First-principles data

transition-state theory on ωB97M-V//r2SCAN+rVV10 predicts that the reaction GaCl3(g) → GaCl2* + Cl* (dissociative adsorption; GaCl2 goes to the Sb atom and Cl to the Ga atom) at two bonded surface atoms (bare Ga and bare Sb) on adsorbate-free GaSb(110) (1.58 nm² cell) (remark: r2SCAN+rVV10 missed its lab check on barriers) has a common logarithm of the rate constant in s⁻¹ for the adsorbed reactant to cross the barrier at 400 °C of 6.8, a common logarithm of the rate constant in s⁻¹ for the adsorbed reactant to cross the barrier at 550 °C of 7.9 and a common logarithm of the rate constant in s⁻¹ for the adsorbed reactant to cross the barrier at 700 °C of 8.7.
GGA-PBEsol gives diffusion of the pair of substitutional B and a vacancy on Si sites along the coincidence interface of C54 TiSi2(001) with Si-terminated 3C-SiC(111) (matched at 3:7 surface cells, rotated by 10.7°, SiC strained by 1.6% and 1%, with a the shortest axis and c the longest) (remark: the same calculation in r2SCAN missed its lab check; an idealized interface) a migration barrier along [110] of 1.88 eV, an activation energy for in-plane migration normal to [110] of 1.88 eV, a migration barrier along the easiest direction, referenced to bulk of 0.92 eV and a migration barrier in the easiest direction minus the bulk's, plus the segregation energy of -1.73 eV.
rev-vdW-DF2//r2SCAN+rVV10 predicts that the reaction InCH3(g) → InCH3* (adsorption of a growth species) on clean InSb(110) (1.80 nm² cell) (remark: not checked against measurements) has an adsorption energy E(surface + adsorbate) − E(surface) − E(free adsorbate) of -1.41 eV.
r2SCAN on HSE06 geometries predicts that a defect pair of a missing oxygen atom and a substitutional magnesium impurity at the zirconium site in m-ZrO<sub>2</sub> (charge +1, spin 1/2, on the O site with 3 Zr at a mean 2.09 Å, about C1 symmetry, nucleus: O with 2 Zr at 2.01 to 2.12 Å and 1 Mg at 2.12 Å, 2.57 Å from the atom with the most spin) (remark: this charge is never the stable one; in a test radical the isotropic part was over 25% off the all-electron value) has an isotropic ¹⁷O HFCC of -23.9 MHz and an anisotropic ¹⁷O hyperfine coupling constant b (A∥ = a + 2b) of -16.6 MHz.